First-principles data

Crystal  Space group  Functional  Energy relative to the composition-weighted average of CsBrF$_6$ and RbBrF$_6$ in their R$\bar{3}$m forms [meV/atom]
ordered Cs$_{0.5}$Rb$_{0.5}$BrF$_6$  R$\bar{3}$m  HSE06  1.207